Simulation summary

| Formula | Symmetry | Theory | Remark | Se-site bond distance averaged over the first neighbor shell [Å] |
|---|---|---|---|---|
| Mg2PbZnSe4 | Pm | HSE | - | 2.632 |
| Al2GeIn2MgSe8 | Cm | r²SCAN | - | 2.655 |
| CaBiSe2Br | C2/m | r²SCAN | - | 2.947 |
| Bi2Ge2Se7 | C2/m | r²SCAN | - | 2.371 |
| Mo2Se12Y5 | C2/m | r²SCAN | - | 2.772 |
| CaFSe | C2/m | HSE | - | 2.370 |
| C2H8CdI2N4Se2 | P2_1/c | HSE06+D3 | - | 1.876 |
| N2OSe3 | Cc | r²SCAN+D3(BJ) | - | 1.748 |
| K2Se5 (potassium pentaselenide) | C2/m | r²SCAN | - | 2.773 |
| C2N2Se4 | P2_1/c | rVV10 | - | 2.212 |
| CoSe4Ti2 | C2/m | GGA-PBEsol | - | 2.501 |
| ordered Cd0.5Mg0.5Se | Cmc2_1 | HSE | doubtful: the result may have an error that comes from the set-up or the analysis | 2.583 |
| ordered Sr0.5Ca0.5LaAgSe3 | Pm | HSE | - | 2.917 |
| C3H6Se | P2_1/c | r²SCAN+D3(BJ) | - | 1.957 |
| C8H10Se4 | P21 | HSE06+D3 | - | 1.912 |
| ordered Zn0.5Cd0.5Se2 | P2_1/c | GGA-PBEsol | - | 2.388 |